Computed values

Q: What does Boltzmann transport at a constant relaxation time (r²SCAN's bands fitted to HSE06's, with spin-orbit coupling) give for Zn4Se3S (No. 121) (temperature: 600, bands: hse06, doping: 19)?
A: The Seebeck coefficient at 600 K and a hole concentration of 10¹⁹ cm⁻³ in the constant relaxation time approximation is 412 μV K⁻¹, the hole conductivity effective mass at 600 K and a carrier concentration of 10¹⁹ cm⁻³ is 0.76 m_e, the Fermi surface complexity factor at a hole concentration of 10¹⁹ cm⁻³ and 600 K is 2.1, the peak thermoelectric power factor (PF) for holes at 600 K with a constant relaxation time of 10 fs is 27.2 μW/(cm K²), the maximum p-type power factor along the best axis at 600 K (τ = 10 fs) is 27.4 μW/(cm K²) and the p-type PF_best/PF_worst at 600 K and the optimal doping for the best axis is 1.0.

Task: estimate the TASK result for alpha-gallium germanium telluride.
Answer: calculated Eg^dir − Eg (TASK) 0.00 eV

Task: estimate the r2SCAN meta-GGA result for the (31-1) surface of Hf2Ta2C3 (hafnium tantalum carbide) (No. 12).
Answer: surface energy 2.14 J m-2

Task: estimate the r2SCAN meta-GGA result for Ca3Ag2In9 (Immm).
Answer: cell volume per atom 24.9 Å^3/atom